DFT results

| compound | case | functional | remark | result |
|---|---|---|---|---|
| CH₃OH* dissociation to CH₃O* + H* on Cl/Rh(211) with 5.6 Cl atoms/nm² | 1.07 nm² cell | optB88-vdW//rev-vdW-DF2 | not checked against measurements | reaction energy (each species adsorbed separately) 0.39 eV |
| zinc blende ZnSe | Cu_Zn defect, charge -1, atom: Se with 1 Cu at 2.41 Å and 3 Zn at 2.42 Å, 2.4 Å from the defect | PBEsol ΔSCF on r2SCAN geometries | such values missed their lab check, which had only other elements | core-level Se 3d binding-energy shift (relative to the perfect crystal) -0.56 eV |